1. NbO₂I (Pnma, No. 62): TASK strong-absorption edge at α = 10 × 10⁴ cm⁻¹ 2.874 eV, reflectance at 589 nm 17.92 %, real refractive index (589 nm) 2.435, extinction coefficient k at 589 nm 0.261, real refractive index (193 nm) 1.974, extinction coefficient k at 193 nm 1.368
2. InAlO₃ (Cmc2₁, No. 36): r²SCAN+D3(BJ) strong-absorption edge at α = 10 × 10⁴ cm⁻¹ 4.593 eV, reflectance at 589 nm 8.920 %, real refractive index (589 nm) 1.852, extinction coefficient k at 589 nm 0.000, real refractive index (193 nm) 2.052, extinction coefficient k at 193 nm 0.395